Simulation summary

a-Si2N2O, reaction Si-N + HBr → Si-Br + H-N of one molecule with one Si-N bond, for one 1.87 Å bond chosen to give a low-energy product, with 1 O plus 3 N around the Si under attack and 3 Si around the leaving N, at 89° and 153° to the bond | r2SCAN+rVV10 (remark: this method missed its lab check on reaction energies; a learned potential made the glass) | ΔrG at 25 °C and gas partial pressures of 1 bar each -0.28 eV | ΔrG at 400 °C and gas partial pressures of 1 bar each 0.33 eV | ΔrG at 900 °C and gas partial pressures of 1 bar each 1.14 eV
a-SiOCN containing 11 at.% H (Si40O40N18C10H14 cell), reaction Si-N + H2O → Si-OH + H-N of one molecule with one Si-N bond, cleavage of one typical 1.72 Å bond between the attacked Si (bonded to 2 O, 2 N) and N (bonded to 3 Si, at 122° and 127° to the cleaved bond) | r2SCAN+rVV10 (remark: this method missed its lab check on reaction energies; the glass is a bond-switching model; the attacked bond doesn't fully break) | ΔrG at 25 °C and gas partial pressures of 1 bar each 1.57 eV | ΔrG at 400 °C and gas partial pressures of 1 bar each 2.19 eV | ΔrG at 900 °C and gas partial pressures of 1 bar each 2.98 eV
a-Al3O3N, reaction Al-O + H2O → Al-OH + H-O of one molecule with one Al-O bond, for a single 1.85 Å bond selected for its low transition-state energy, attacked Al coordinated by 4 O and 1 N, leaving O by 3 Al at 132° and 139° to that bond | r2SCAN+rVV10 (remark: this method missed its lab check on reaction energies; a learned potential made the glass; other bonds change too; the search is unsure in glasses with a metal) | ΔrG at 25 °C and gas partial pressures of 1 bar each 0.02 eV | ΔrG at 400 °C and gas partial pressures of 1 bar each 0.69 eV | ΔrG at 900 °C and gas partial pressures of 1 bar each 1.54 eV
a-SiO2 with OH:Si = 1:6 (Si36O75H6 cell), reaction Si-OH + NH3 → Si-NH2 + H2O of one molecule with one Si-OH bond, at one 1.62 Å bond selected for low product energy, attacked Si coordinated by 4 O, leaving O by 1 H and 1 Si, Si–O–H angle 114° | r2SCAN+rVV10 (remark: this method missed its lab check on reaction energies; the glass is a bond-switching model) | Gibbs free energy of reaction at 25 °C with the byproduct released to the gas phase and each gas at 1 bar 0.40 eV | Gibbs free energy of reaction at 400 °C with the byproduct released to the gas phase and each gas at 1 bar 0.38 eV | Gibbs free energy of reaction at 900 °C with the byproduct released to the gas phase and each gas at 1 bar 0.36 eV
amorphous porous organosilicate (SiCOH) with a 2:3 molar ratio of methyl groups to silicon (Si27C18O45H54 structural model), reaction Si-O + H2 → Si-H + H-O of one molecule with one Si-O bond, representative scissile bond of 1.61 Å, attacked Si center 4-fold coordinated by O, departing O 2-fold by Si with a bond angle of 143° | r2SCAN+rVV10 (remark: this method missed its lab check on reaction energies; the glass is a bond-switching model) | ΔrG at 25 °C and gas partial pressures of 1 bar each 1.74 eV | ΔrG at 400 °C and gas partial pressures of 1 bar each 2.17 eV | ΔrG at 900 °C and gas partial pressures of 1 bar each 2.74 eV
phosphorus-doped oxide (PSG) with 1 P per 8 Si (Si32P4O74 cell), reaction P-O + HCl → P-Cl + H-O of one molecule with one P-O bond, one representative bond, r = 1.56 Å, attacked atom P (neighbors O ×4), leaving atom O (neighbors P ×1, Si ×1, bond angle 144°) | r2SCAN+rVV10 (remark: this method missed its lab check on reaction energies; the glass is a bond-switching model) | ΔrG at 25 °C and gas partial pressures of 1 bar each 1.12 eV | ΔrG at 400 °C and gas partial pressures of 1 bar each 1.69 eV | ΔrG at 900 °C and gas partial pressures of 1 bar each 2.43 eV
a-Si3N4, reaction Si-N + HCl → Si-Cl + H-N of one molecule with one Si-N bond, for one 1.74 Å Si–N bond chosen for its low-energy transition state, attacked Si coordinated by 4 N, leaving N by 3 Si, Si–N–Si angles 91° and 124° to that bond | r2SCAN+rVV10 (remark: this method missed its lab check on reaction energies; a learned potential made the glass; the molecule falls apart with no barrier; the attacked bond doesn't fully break) | ΔrG at 25 °C and gas partial pressures of 1 bar each 2.24 eV | ΔrG at 400 °C and gas partial pressures of 1 bar each 2.88 eV | ΔrG at 900 °C and gas partial pressures of 1 bar each 3.71 eV
a-In2O3, reaction In-O + H2O → In-OH + H-O of one molecule with one In-O bond, at one representative 2.23 Å In–O bond, attacked In coordinated by 6 O, leaving O by 4 In at 101°, 103° and 114° to that bond | r2SCAN+rVV10 (remark: this method missed its lab check on reaction energies; a learned potential made the glass; other bonds change too; the search is unsure in glasses with a metal; includes a lasting rearrangement of the glass) | ΔrG at 25 °C and gas partial pressures of 1 bar each 0.97 eV | ΔrG at 400 °C and gas partial pressures of 1 bar each 1.63 eV | ΔrG at 900 °C and gas partial pressures of 1 bar each 2.47 eV